Calculated properties

Task: estimate the r2SCAN+rVV10 result for the reaction [C5H7O2]* + Mo(C6H6)2 → [C5H7O2]Mo(C6H6)* + C6H6 at a full inhibitor layer of acetylacetone (enol) (bound by Hacac + OH* → C5H7O2* + H2O; 3.6 per nm²), less one molecule per cell, on a-Al2O3 with an OH site density of 7.2 sites/nm² (1.11 nm² supercell) (remark: an unconfirmed saddle; one patch of a glass that a learned potential made; the slab has a lower form).
Answer: Bader charge of the reacting O atom at the transition state -1.15 e and Bader charge of the reacting Mo atom at the transition state 1.44 e

Q: What does r2SCAN+rVV10 give for the reaction O-H* + SiMe2(NMe2)2 → O-SiMe2(NMe2)* + HNMe2 (SiMe2(NMe2)2 = bis(dimethylamino)dimethylsilane) on methylated a-SiO2 representing SiOCH, with surface densities of 2.8 nm⁻² for Si-CH3 and 1.4 nm⁻² for OH (1.45 nm² supercell) (remark: one patch of a glass that a learned potential made; the slab may have a lower form)?
A: The Bader charge of the reacting O atom at the transition state is -1.61 e, the Bader charge of the reacting H atom at the transition state is 0.49 e, the Bader charge of the reacting Si atom at the transition state is 3.05 e and the Bader charge of the reacting N atom at the transition state is -1.32 e.

Q: What does r2SCAN+rVV10 give for the reaction Mo(CO)5* + H2 → Mo(CO)5(H2) (which leaves the surface) on Cu2O(100) with 5.6 bridging OH per nm² (a model of copper's native oxide), carrying the product of Mo(CO)6 → Mo(CO)5* + CO (1.43 nm² supercell)?
A: The Bader charge of the reacting O atom at the transition state is -1.16 e and the Bader charge of the reacting Mo atom at the transition state is 1.41 e.

Task: estimate the r2SCAN+rVV10 result for the reaction aniline → NHPh* + H* (by N-H scission) on HfO2 (amorphous, bare surface) (1.19 nm² supercell) (remark: one patch of a glass that a learned potential made).
Answer: Bader charge of the reacting O atom at the transition state -1.33 e, Bader charge of the reacting Hf atom at the transition state 2.68 e, Bader charge of the reacting N atom at the transition state -1.25 e and Bader charge of the reacting H atom at the transition state 0.59 e

Task: estimate the r2SCAN+rVV10 result for the reaction [C4H10O3P]H* + Ru(EtCp)2 → [C4H10O3P]Ru(EtCp)* + EtCpH (Ru(EtCp)2 = bis(ethylcyclopentadienyl)ruthenium) at a full inhibitor layer of butylphosphonic acid (bound by BuPO3H2 + OH* → PC4H10O3* + H2O; 4.5 per nm²) on hydroxylated monoclinic ZrO2(-111) with 4.5 bridging OH nm⁻² (1.33 nm² supercell) (remark: the reference layer relaxed to a lower form).
Answer: Bader charge of the reacting O atom at the transition state -1.42 e, Bader charge of the reacting H atom at the transition state 0.45 e, Bader charge of the reacting Ru atom at the transition state 0.77 e and Bader charge of the reacting C atom at the transition state -0.19 e

Task: estimate the r2SCAN+rVV10 result for the reaction O-[C4H12NSi]* + HfCl4 → O-HfCl3* + [C4H12NSi]Cl at a full inhibitor layer of bis(dimethylamino)dimethylsilane (bound by SiMe2(NMe2)2 + H* → SiC4H12N* + C2H7N; 2.0 per nm²) on (0001) surface of β-Si3N4 with 6.0 OH and 6.0 NH groups per square nanometre (1.50 nm² supercell) (remark: the slab has a lower form).
Answer: Bader charge of the reacting O atom at the transition state -1.56 e, Bader charge of the reacting Si atom at the transition state 2.96 e, Bader charge of the reacting Hf atom at the transition state 2.51 e and Bader charge of the reacting Cl atom at the transition state -0.73 e

Q: What does r2SCAN+rVV10 give for the reaction O-H* + HfCp2Me2 → O-Hf(C5H5)Me2* + CpH (HfCp2Me2 = bis(cyclopentadienyl)dimethylhafnium) on a-WO3 with 4.1 OH/nm² (W native oxide model) (1.46 nm² supercell) (remark: an unconfirmed saddle; one patch of a glass that a learned potential made)?
A: The Bader charge of the reacting O atom at the transition state is -0.99 e, the Bader charge of the reacting H atom at the transition state is 0.40 e and the Bader charge of the reacting Hf atom at the transition state is 2.17 e.

Task: estimate the r2SCAN+rVV10 result for the etch step *Ga + *OH + HF(g) → *Ga-F + H2O(g) (HF turning OH into H2O, with its F going to Ga) on amorphous InGaZnO4 with a surface OH concentration of 6.9 × 10¹⁴ cm⁻² (1.16 nm² surface cell) (remark: one patch of a glass that a learned potential made; the surface is metastable, as it has a lower form).
Answer: Bader charge of the reacting O atom at the transition state -1.27 e, Bader charge of the reacting Ga atom at the transition state 1.94 e, Bader charge of the reacting F atom at the transition state -0.80 e and Bader charge of the reacting H atom at the transition state 0.69 e